reaction Al(CH3CH(CH2)CH3)3* → Al(CH3CH(CH2)CH3)2* + CH3CH(CH2)CH3* on Al-terminated RuAl(100) precovered with 1.9 acac per nm², 1.61 nm² cell, acac: acetylacetonate by r2SCAN+rVV10//rev-vdW-DF2 (remark: the same calculation in rev-vdW-DF2 missed its lab check on clean surfaces' barriers; the barrier may be too high, as the path starts above the reactants' lowest state; only an estimate, as no saddle converged) → activation energy (E_a) relative to the adsorbed reactant state 0.92 eV
amorphous In-Ga-Zn-O (In:Ga:Zn = 1:1:4), In atom (with a share of the trapped electrons; neighbours O at 2.15, 2.23, 2.29 and 2.31 Å; nearest metal Zn at 2.72 Å; 1.51 Å from the defect) at an O vacancy (charge 0; the missing O was bonded to 2 In and 2 Zn; nearest metals In at 1.5 Å, Zn at 1.8 Å, Zn at 2.2 Å, Ga at 3.0 Å and In at 3.1 Å) by r2SCAN meta-GGA (remark: a learned potential made the glass) → increase in s-electron count within the atomic sphere relative to the same atom without the defect 0.13
polar orthorhombic (Pca21) ZrO2 with La on 12.5% of the cation sites and W on 6.25% of the cation sites, stress-free, one quasi-random Zr26La4W2O64 cell by r2SCAN meta-GGA (remark: not checked against measurements) → bulk modulus (Voigt–Reuss–Hill average) 158 GPa, shear modulus (Voigt–Reuss–Hill average) 75 GPa
free-standing defect-free H-phase WSe2 monolayer with one Ag adatom, at 4% biaxial tensile strain, initial adsorption site, periodic layer of 81 atoms per supercell by HSE06+rVV10 on r2SCAN+rVV10 geometries → ε_HOMO relative to E_vac on the atom's side -4.33 eV, E_LUMO vs. vacuum level on the side with the atom -4.12 eV
Ti3SiC2 (titanium silicon carbide) (P63/mmc), Bi diffusion by exchange with a vacancy, substitutional on the Si site, paired with V_Si by r2SCAN meta-GGA → Q_B(Bi, TS) from Bader charge analysis -0.99 e, magnetic moment of Bi at the transition state 0.04 μ_B, relaxation volume at the saddle point 12.6 Å^3, shortest Bi-Ti interatomic distance at the saddle point 2.58 Å, shortest Bi-Si interatomic distance at the saddle point 2.69 Å, shortest Bi-C interatomic distance at the saddle point 3.26 Å
a free-standing (100) film of 6 cation layers cut from non-polar orthorhombic (Pbcn) Hf0.5Zr0.5O2, indexed on a 4.9 × 5.7 × 5.2 Å cell, Hf and Zr in alternate planes, with 1 HF taken up on each face per 30 Å² cell by one-shot HSE06 on r2SCAN+rVV10 orbitals and geometries (remark: this method missed its lab check; sensitive to the arrangement of H; the k-mesh can miss a band edge) → ionization energy from the bulk VBM averaged over both surfaces 9.00 eV
SiGe (F-43m) with Zn on 6.25% of the Si sites (1.5×10²¹ cm⁻³), ordered alloy, periodic array of neutral dopants, at the undoped r2SCAN lattice, no spin-orbit coupling by TASK on r2SCAN geometries (remark: not checked against measurements) → valence band maximum minus Fermi energy for the pristine crystal with an equal number of holes in the rigid-band picture 0.744 eV, DOS at the Fermi level in the rigid-band approximation (undoped host, same hole density) 7e+21 per eV per cm³
C (Fd-3m), Li on C's site, charge 0, spin 3/2, about C3v symmetry, nucleus: C with 4 C at 1.48 to 1.55 Å, 1.48 Å from the atom with the most spin, mean of 3 alike by PBEsol on HSE06 geometries → isotropic ¹³C hyperfine coupling constant -4.19 MHz, dipolar ¹³C hyperfine coupling constant T (A∥ = a_iso + 2T) 1.01 MHz, site spin magnetisation (Voronoi-cell integration) 0.016 electrons
amorphous InGaZnO4 surface with 6.9 OH groups per nm², band of the O-H stretch of weakly hydrogen-bonded OH bonded to Ga and W (one mode per cell) at the reacting site before the step O-WF5* + H2O → O-WF4(OH)* + HF (earlier: WF6 binds at O-H and loses F as HF), supercell cross-section 1.2 nm² by r2SCAN+rVV10 (remark: not checked against measurements; one small patch, and a learned potential made the glass) → infrared band strength per cell for out-of-plane polarisation 58 km/mol
surface step SiHCl3* → SiHCl2* + Cl* on the Ni termination of δ-Ni2Si(100) (cell axes b < a < c) covered beforehand with 5.7 CO per nm², cell cross-section 1.05 nm^2 by r2SCAN+rVV10//rev-vdW-DF2 (remark: the same calculation in rev-vdW-DF2 missed its lab check on clean surfaces' barriers; the saddle has no imaginary mode on a rigid slab; the layer rearranges into a higher form than its reference, and a lower one may exist; the barrier may be too low, as DFT didn't follow the whole path) → transition-state energy relative to the gas-phase reactant -0.32 eV, transition-state destabilisation relative to the clean surface, both energies referenced to the gas (positive = less stable) 1.21 eV
4H-SiC (P63mc), As on Si's site next to interstitial N, 4H polytype, charge 0, C1 symmetry, local vibrational mode: the 2nd highest of 2 by RPBE at r2SCAN's lattice (remark: may lie within the host's longitudinal optical band) → ν_harm 964 cm-1
α-Al2O3(0001) carrying 5.1 terminal OH/nm² and 5.1 bridging OH/nm², reaction O-H* + SiH3(NiPr2) → O-SiH3* + HNiPr2 (first ligand exchange), periodic surface cell, 1.37 nm² by ωB97M-V//r2SCAN+rVV10 (remark: r2SCAN+rVV10 missed its lab check on barriers) → surface reaction barrier from the adsorbed reactant, E_act 0.89 eV, energy of the transition state above the separated reactants 0.13 eV, reverse barrier from the adsorbed products 1.49 eV, overall activation energy, largest rise from any state to a later one, with desorption included 0.89 eV
Co(tmeda)Cl2 + Cl → Co(CH3N(CH2)CH2CH2N(CH3)CH3)Cl2 + HCl in the gas phase, tmeda: tetramethylethylenediamine by ωB97M-V on a saddle from the learned potential OrbMol-v2 (remark: not checked against measurements; DFT didn't confirm this saddle) → electronic energy of the transition state with respect to the separated reactants, triplet pathway 47.9 kJ mol⁻¹
bixbyite indium oxide, Cd replacing In, charge 0, spin 1/2, on the In site with 6 O at a mean 2.19 Å, about C2 symmetry, nucleus: In with 6 O at 2.13 to 2.23 Å, 2.22 Å from the atom with the most spin, mean of 2 alike by r2SCAN on HSE06 geometries → C_Q(¹¹⁵In) 115 MHz, site spin magnetisation (Voronoi-cell integration) -0.001 electrons
beta-Ga2O3 (C2/m), vanadium (V, which isn't a vacancy) on Ga's site, on the Ga site with 6 O neighbours at a mean 2.00 Å, net spin 1 μB at charge +1 and 2 μB at charge 0 by HSE06 hybrid DFT (remark: such energies were too low in their lab check) → vertical emission energy for radiative capture of an electron by the defect in charge state +1 0.83 eV, vertical photoionisation energy for electron release from charge state 0 2.84 eV
cubic dysprosium oxide, interstitial Ta by DD-RSH-CAM (remark: a lower state may be missing; spin-orbit coupling matters here, and is left out; a charge may not be stable; less sure for a partly filled d or f shell; the host's gap may be too wide; this method missed its lab check) → acceptor ionization energy (−/0) 6.10 eV, E_CBM - E(−/0) 0.62 eV
P substituting for Al at the Σ5 (310)[001] symmetric tilt grain boundary in θ-CuAl2, 1.1 solute atoms per nm² by PBEsol + Landauer transport (remark: the same calculation in r2SCAN missed its lab check on pure metals' clean boundaries; may include another fault beside the boundary; may not be converged) → ΔRA relative to the clean boundary 0.158 fΩ m², specific resistance 0.605 fΩ m², mean reflection coefficient for electrons 36.7 %, areal Landauer conductance 0.6059 ×10¹⁵ S/m²
orthorhombic-phase Hf0.5Zr0.5O2 with TiN(111) top and bottom electrodes, Ti atom (bonded to 1 H at 1.82 Å and 3 N at 2.05 to 2.11 Å; bonded to the added H; in the electrode's outer plane that the polarization points towards) at interstitial H (1.8 Å into the orthorhombic Hf0.5Zr0.5O2 from the electrode's outer plane that the polarization points towards) in a stack by LAK ΔSCF on r2SCAN geometries (remark: atoms' shifts narrowly missed their lab check; one small model of the interface; the stack's own moments are left out) → Fermi-level-referenced Ti 2p3/2 binding energy (calibrated with one measured line) 454.54 eV, shift in the titanium 2p binding energy from its average in the interior of the electrode in the structure without the defect -0.44 eV
W (tungsten) (Im-3m), randomly distributed Ge_W substitutional defects, 3.0 for every 100 atomic sites of the perfect crystal by r2SCAN on PBEsol geometries → electronic density of states at the Fermi energy, N(E_F) 0.38 states/(eV atom)
reaction Ir(MeCp)(cod)* → Ir(MeCp)* + cod* on Ir(100), cod: 1,5-cyclooctadiene by r2SCAN+rVV10//rev-vdW-DF2 (remark: the same calculation in rev-vdW-DF2 missed its lab check; the path may rise further; only an estimate, as no saddle converged) → activation energy (E_a) relative to the adsorbed reactant state 1.54 eV, transition-state energy relative to the gas-phase reactant -0.57 eV
gas-phase ligand-exchange reaction NbH3F2 + SiH4 → NbH4F + SiH3F by transition-state theory with Eckart tunneling on PW6B95-D3(BJ)//ωB97X-D3(BJ) (remark: not checked against measurements) → decadic logarithm of the reaction rate constant in cm³ per molecule per second at 100 °C in the high-pressure limit -24.8, decadic logarithm of the reaction rate constant in cm³ per molecule per second at 200 °C in the high-pressure limit -22.4, decadic logarithm of the reaction rate constant in cm³ per molecule per second at 300 °C in the high-pressure limit -20.8, decadic logarithm of the reaction rate constant in cm³ per molecule per second at 400 °C in the high-pressure limit -19.7
Al2SbAs (P-4m2), interstitial Cu, atomically ordered alloy by HSE06 hybrid DFT (remark: a lower state may be missing; this method missed its lab check) → maximum stable charge state 1 e, minimum stable charge state 0.00 e
amorphous In-Ga-Zn-O (In:Ga:Zn = 1:4:1), Zn atom (bonded to 4 O at 1.89 to 2.15 Å), non-defective cell, melt-quench realization 5 by r2SCAN meta-GGA (remark: such values missed their lab check; a learned potential made the glass) → C_Q (e²qQ/h) of ⁶⁷Zn -29.7 MHz, asymmetry η_Q of the quadrupole coupling tensor 0.55
amorphous Ga-Zn oxide (Ga:Zn = 1:2), O atom (bonded to 1 Ga and 3 Zn; 3.84 Å from the defect) at interstitial H (charge -1; as a hydroxyl; nearest metals Zn at 2.4 Å, Zn at 2.5 Å, Ga at 2.6 Å, Zn at 2.7 Å and Ga at 3.2 Å) by LAK on r2SCAN geometries (remark: such values missed their lab check; a learned potential made the glass; the structure isn't a minimum in HSE06; metals trap two of the electrons, and in HSE06 such forms are almost never as stable as charge +1; includes a lasting rearrangement of the glass) → ¹⁷O quadrupolar coupling constant C_Q -2.10 MHz